La3Sn5 (No. 63); DFT (r2SCAN); net magnetization: 0.00 μ_B/atom
K2PdBr3F (No. 38); r²SCAN+rVV10; net magnetization: 0.00 μ_B/atom
Y2IrHg (No. 225); DFT-PBE; net magnetization: 0.00 μ_B/atom
NaLiSiN2 (No. 46); hybrid DFT (HSE06); net magnetization: 0.00 μ_B/atom
BaCu2(BO3)2 (No. 140); DFT (r2SCAN); net magnetization: 0.00 μ_B/atom
Fe2Co (No. 164); DFT (r2SCAN); net magnetization: 2.40 μ_B/atom
CsAgZrTe3 (No. 63); r²SCAN+rVV10; net magnetization: 0.00 μ_B/atom
RbFeS2 (No. 5); r²SCAN+rVV10; net magnetization: 0.00 μ_B/atom
TiTaSe (No. 129); optB86b-vdW; net magnetization: 0.00 μ_B/atom
Ba2BeWO6 (No. 225); DFT (r2SCAN); net magnetization: 0.00 μ_B/atom
potassium nonahydridorhenate (K2ReH9) (No. 155); DFT (r2SCAN); net magnetization: 0.00 μ_B/atom
Fr2MgSnTe4 (No. 15); r²SCAN+rVV10; net magnetization: 0.00 μ_B/atom
CaSmAlO4 (I4mm); DFT (r2SCAN) (remark: 4f moments left out); net magnetization: 0.00 μ_B/atom
Ca3NbBi5 (P63/mcm); DFT (r2SCAN); net magnetization: 0.00 μ_B/atom
beta-Ca2SiO4 (P21/c); DFT (r2SCAN); net magnetization: 0.00 μ_B/atom
LaAuBiSb (No. 129); DFT (r2SCAN); net magnetization: 0.00 μ_B/atom